First-principles data

## intermetallic LaCu6Ga4 [P-6m2, no. 187]
DFT (r2SCAN) results
shear modulus: 43.9 GPa
Young's modulus: 116 GPa
Poisson ratio: 0.32
density: 7.91 g/cm³
hydrostatic bulk modulus: 110 GPa
universal anisotropy index: 0.40

## vanadium ruthenium silicide (V5RuSi2) [P-4m2, no. 115]
DFT (r2SCAN) results
shear modulus: 139 GPa
Young's modulus: 348 GPa
Poisson ratio: 0.25
density: 6.74 g/cm³
hydrostatic bulk modulus: 229 GPa
universal anisotropy index: 0.06